optB88-vdW run on BaPbCl4 (P4/mmm, No. 123) finished: calculated lowest direct band-gap energy E_dir = 3.442 eV
HSE06 run on Ta2W3 (P4/mmm, No. 123), (110) facet, d_slab = 9.0 Å (remark: doubtful: it includes the strain energy of another functional's geometry) finished: specific surface energy = 3.33 J m-2